First-principles data

bond scission of adsorbed CH3CHC(O)CHCHCHCH that gives CH2CHC(O)CHCHCHCH* and H* on nickel (111) by harmonic transition-state theory on RPBE//rev-vdW-DF2 (remark: close to its periodic image, so may depend on the cell's size) => log10 kf(200 °C) in s⁻¹ 6.1, log10 kf(300 °C) in s⁻¹ 7.2, log10 kf(400 °C) in s⁻¹ 8.1, log10 of the reverse reaction rate per site in s⁻¹ at unit coverages and 300 °C 6.7
elementary step CH3CO* → CH3* + CO* on Ru(0001) at an O precoverage of 13.8 nm⁻², 1.02 nm² of surface per periodic cell by harmonic transition-state theory on rev-vdW-DF2 (remark: this method missed its lab check on clean surfaces' barriers; the layer rearranges into a higher form than its reference, and a lower one may exist) => log10 kf(200 °C) in s⁻¹ -0.3, log10 kf(300 °C) in s⁻¹ 2.0, log10 kf(400 °C) in s⁻¹ 3.5, log10 of the reverse reaction rate per site in s⁻¹ at unit coverages and 300 °C 5.9
MoF6* → MoF5* + F* on Mo(110) precovered with 10.7 Si/nm², 1.12 nm² of surface per periodic cell by harmonic transition-state theory on rev-vdW-DF2 (remark: this method missed its lab check on clean surfaces' barriers; the surface itself rearranges; only an estimate, as no saddle converged; may be too fast, as any rise to the separated fragments isn't counted; further bonds break past the saddle) => log10 kf(200 °C) in s⁻¹ 11.6, log10 kf(300 °C) in s⁻¹ 11.8, log10 kf(400 °C) in s⁻¹ 12.0, log10 of the reaction probability per gas-surface collision at 300 °C 0.0
the reaction CH3C* → CH3* + C* on Ir(211) by harmonic transition-state theory on RPBE//rev-vdW-DF2 => log10 kf(200 °C) in s⁻¹ -2.9, log10 kf(300 °C) in s⁻¹ 0.0, log10 kf(400 °C) in s⁻¹ 2.0, log10 of the reverse reaction rate per site in s⁻¹ at unit coverages and 300 °C 2.9